Simulation summary

Calculations on diffusion of the pair of substitutional Ni and a vacancy on Si sites in bulk C11b MoSi2 with r2SCAN (remark: not checked against measurements) yield a migration barrier of 0.51 eV.
With rev-vdW-DF2//r2SCAN+rVV10, we obtain for the reaction O-Ta(NtBu)(NEt2)2* + H2O → O-Ta(NtBu)(NEt2)(OH)* + HNEt2 (co-reactant's ligand exchange; following O-H* + Ta(NtBu)(NEt2)3 → O-Ta(NtBu)(NEt2)2* + HNEt2; the grafted Ta is bonded to one O and two OH of the surface) on α-Al2O3(0001) hydroxylated to 15.3 bridging OH/nm² (1.37 nm² supercell) (remark: not checked against measurements) a reaction energy (from the separated reactants to the separated products) of -0.34 eV, a reaction energy (from the separated reactants to the separated products, at the best site found) of -0.83 eV and a reaction energy (from the separated reactants to the adsorbed products, before desorption) of -0.04 eV.
Calculations on one impact of a neutral 25 eV Ar atom on clean (100) surface of silicon with buckled dimers in a p(2×2) arrangement (incident at 0° to the surface normal, trajectory 1.31 Å and 0.90 Å from two Si atoms at depths of 0.7 Å and 1.4 Å below the top respectively, 0 K slab) with PBEsol on r2SCAN geometries (remark: not checked against measurements; one trajectory, not a mean) yield a lasting energy change (of the relaxed slab and whatever left it, at rest, over the untouched slab and the free projectile) of 1.52 eV.
Calculations on the etch step ClF3(g) → Cl (on 2 O) + 3 F (each on 1 Ti) (ClF3 breaking its Cl-F bond) on bare tetragonal SrTiO3(001), TiO2-ended (1.21 nm² cell) with RPBE//r2SCAN+rVV10 (remark: not checked against measurements; a lower path may exist) yield an activation barrier (from the adsorbed state) of 0.10 eV, a transition-state energy (relative to the separated reactants) of -1.21 eV and a reverse barrier of 2.83 eV.
Calculations on the elementary step HCOOH* → HCO* + OH* on the Ru(0001) surface precovered by para-cymene (0.6 per nm²) (1.59 nm² cell, cymene: p-cymene) with rev-vdW-DF2 (remark: this method missed its lab check on clean surfaces' barriers; the clean surface's cell may differ in width) yield an energy of the transition state less that on the clean surface, both relative to the gas of 0.06 eV.
With PBEsol (partly with r2SCAN force constants) + T-matrix, we obtain for Fe on Si's site in 4H-SiC (P63mc) (4H polytype, hexagonal (h) Si site, charge +2, 2 unpaired electrons) (remark: not checked against measurements; the defect's scattering is probably a little low; a charged defect's resonance can depend on the cell's size; leaves out scattering by the defect's spin or reorientation; from a small supercell, whose images affect the defect strongly; sensitive to a small gap between the defect's levels) a lowest resonant phonon-scattering frequency (sharp or broad, from the scattering phase shifts) of 6.8 THz.
Calculations on the etch step (*N)2(*NH)SiCl + H2O(g) → (*N)(*NH)SiCl(OH) + *NH (H2O breaking the Si-N back bond (to *N)) on β-Si3N4(0001) with 6.0 × 10¹⁴ Cl/cm² and 6.0 × 10¹⁴ NH/cm² (1.50 nm² surface cell) with HSE06-D3(BJ)//r2SCAN+rVV10 (remark: one edge is a state of the slab's back) yield a calculated gap of the thin slab with its surface states (before the step) of 4.97 eV, a highest occupied level of the slab (before the step, relative to vacuum) of -7.06 eV, a lowest unoccupied level of the slab (before the step, relative to vacuum) of -2.09 eV and a calculated gap of the thin slab with its surface states (with the products adsorbed) of 5.00 eV.
Calculations on Zn substituting for Ga at the Sb core of a 30° Shockley partial in gallium antimonide (GaSb) (No. 216) (Burgers vector 1/6⟨112⟩, line along ⟨110⟩, glide plane (111), core structure: glide set, with its core atoms paired along the line, one defect per 17.3 Å of line) with HSE06 on r2SCAN geometries (remark: the same calculation in r2SCAN missed its lab check in Si; includes the potential of a charged line, which depends on the cell; an electronic state is unsure) yield a binding energy to the dislocation (positive if they attract, charge -1) of 0.29 eV.
Calculations on the etch step (*O)2SiF(OH) + HF(g) + H2O(g) → (*O)2SiF2 + H2O(g) + H2O(g) (HF replacing OH, with H2O as the proton's relay) on SiO2(0001) (α-quartz, 9.7 geminal SiOH/nm²) (1.44 nm² surface cell) with r2SCAN+rVV10 (remark: not checked against measurements) yield a co-adsorption energy of both molecules before reaction (negative if bound) of -1.12 eV, a reaction energy (from the separated reactants to the separated products) of 0.09 eV, a reaction energy (from the separated reactants to the adsorbed products, before desorption) of -1.09 eV and a desorption energy of both gaseous products of 1.19 eV.
Calculations on near-interface trivalent silicon (two Si back bonds, one O back bond), Al2O3 on Si(001) (0.6 Å into the Si from interface 2, the lower (001) face of Si against Al2O3, total charge 0, reaction: Si• + HF → Si-F + H) with r2SCAN+rVV10 (remark: one path at one site in one model; an end point may not be fully relaxed; not checked against measurements) yield a reaction energy from separated reactants to separated products of -0.28 eV.
With r2SCAN with HSE06 band edges, we obtain for niobium incorporated on the aluminum sublattice in Al3YN4 (No. 8) (ordered compound, not a random alloy, Wyckoff site 2a, 4 × N at d_avg = 1.95 Å) (remark: such peaks were too low in GaN) an emission peak if radiative (hole capture at charge +1) of 1.73 eV.
With CCSD(T)//ωB97X-D3(BJ), we obtain for the gas-phase dissociative ionization e⁻ + Co(EtCp)H → CoH + EtCp⁺ + 2 e⁻ (remark: not checked against measurements; spin-contaminated; a ground state's spin is unsure) a thermochemical threshold energy at 0 K of 11.66 eV.
With r2SCAN, we obtain for an O atom (bonded to 2 In and 2 Ga; 2.88 Å from the defect) at an O vacancy (charge +2; the missing O was bonded to 3 Ga; nearest metals Ga at 2.0 Å, Ga at 2.2 Å, Ga at 2.3 Å, Ga at 3.2 Å and In at 3.5 Å) in amorphous indium-gallium oxide (1:1 In:Ga) (remark: such values missed their lab check; a learned potential made the glass) a quadrupole coupling C_Q of ¹⁷O of 3.38 MHz and a field-gradient asymmetry η of 0.59.
Calculations on Si-O scission by HF(aq) + H3O⁺(aq) in SiF3-OSn(OH)3 (Sn silicate cluster) (1 M pre-complexed etchant, +3 explicit H2O, associative route) with LC-ωPBE-D3(BJ)/SMD//B3LYP-D4 (remark: this method missed its lab check; the change with temperature is unreliable; the metal has fewer neighbors than in many solids, so may react far more easily than its film; the metal may hold too few waters; forms with a further bridge, which can be much lower, were left out) yield a log10 of the Eyring rate per bond in s⁻¹ (80 °C, 1 mol/L of preassociated etchant) of 7.7.
Calculations on the recoil ejection of Ir from the surface of clean Ir(100) (outermost Ir atom (8 Ir–Ir bonds to the surface) given a recoil energy of 9.032 eV along the outward normal, 1.18 nm² cell, 0 K, single trajectory) with r2SCAN molecular dynamics yield a kinetic energy of the Ir along the normal (at 187.58 fs) of 0.95 eV and a kinetic energy of the Ir along the normal (at 247.58 fs) of 0.67 eV.
With rev-vdW-DF2, we obtain for an ordered monolayer of the phosphonic acid C6H7O3P (R-PO(OH)2 → RPO3H* + ½ H2, R = phenyl) on clean Pt(111) (1-molecule cell, 3.75 molecules/nm²) (remark: this kind of calculation missed its lab check; such changes were mostly too negative) a change in work function on coating of -1.96 eV.
Calculations on carbon incorporated on the nitrogen sublattice in hexagonal boron nitride (spin state with total moment 1 μB for defect charge 0 and 0 μB for defect charge -1) with DD-r2SCAN yield a transition level above valence band (0/-1) of 3.11 eV and a transition level below conduction band (0/-1) of 3.63 eV.
Calculations on an O atom (neighbours In at 2.07 Å (which has 5 O), In at 2.07 Å (5 O), In at 2.15 Å (6 O)) in a-InGaZnO (In:Ga:Zn = 10:1:1) (defect-free melt-quenched model 6, after rearrangement to a lower-energy configuration, 1 eV broadening, energies calibrated against the measured peak of ZnO) with r2SCAN with half a core hole (remark: such values missed their lab check; a learned potential made the glass) yield an onset of the O K-edge absorption (where the cross-section reaches 0.25 Mb) of 531.07 eV, a centroid of the O K-edge absorption (over 528 to 548 eV) of 538.35 eV, a peak energy of the O K-edge absorption (1st of 3 peaks) of 533.1 eV, a peak energy of the O K-edge absorption (2nd of 3 peaks) of 535.8 eV and a peak energy of the O K-edge absorption (3rd of 3 peaks) of 539.7 eV.
With HSE06-D3//r2SCAN+rVV10, we obtain for GaMe3 adsorbed on bare diamond(100), with symmetric dimers (2×1) (coverage 0.99 per nm², reacted: split into GaCH3 (on C) and 2 × CH3 (on C), 2 Ga-C bonds opened) (remark: the same calculation in r2SCAN+rVV10 missed its lab check; other products may be lower) a reactive adsorption energy from the gas (negative if exothermic) of -5.45 eV.
Calculations on an O atom (bonded to 1 Ga and 2 Zn at 1.83 to 1.90 Å) in amorphous gallium-zinc oxide (1:2 Ga:Zn) (quenched structure 6, no defects) with LAK on r2SCAN geometries (remark: such values missed their lab check; a learned potential made the glass) yield a quadrupole coupling C_Q of ¹⁷O of 4.03 MHz.
Calculations on Si2Cl6* dissociation to 2 SiCl3* on the Si termination of NbSi2(10-12), precovered with 3.9 Si per nm² (surface cell area 1.53 nm²) with rev-vdW-DF2 (remark: the search may have missed a lower arrangement of the layer; DFT didn't follow the whole path) yield a Si-Si distance in the transition state (breaking bond) of 2.41 Å, a magnitude of the transition state's imaginary frequency (rigid slab) of 39 cm-1, a net Bader charge on the adsorbate in the transition state of -0.46 e and a zero-point correction to the forward barrier of -0.03 eV.
Calculations on tantalum at an interstitial site in α-gallium nitride (spin magnetic moments of 1 and 0 μB in charge states +2 and +1, respectively, metastable in charge state +1) with r2SCAN (remark: the same atoms are lower as another defect; one charge would lose its carrier to a band) yield a mass-weighted displacement ΔQ between the charge states (+2/+1) of 6.63 amu^½ Å and a largest displacement of an atom between the charge states (+2/+1) of 0.63 Å.
Calculations on tantalum nitride (TaN) (No. 225) with PBEsol on rescaled r2SCAN geometries (remark: not checked against measurements) yield a bulk ballistic conductance per area at 300 K (along [1-21]) of 1.68 ×10¹⁵ S/m².
Calculations on the gas-phase TS for protolytic formation of Ta(CH3)2Cl2I from Ta(CH3)3Cl2 and HI with release of CH4 (along the singlet reaction coordinate) with ωB97X-D3(BJ) yield a H-C distance (forming bond) of 1.63 Å and a H-C Mayer bond order (forming bond) of 0.19.